r2SCAN+rVV10 gives molybdenum tetraboride (MoB4) (R-3m) a B0 of 289 GPa.
r2SCAN+U predicts that CuAg3O6 (P1) has a B0 of 99 GPa.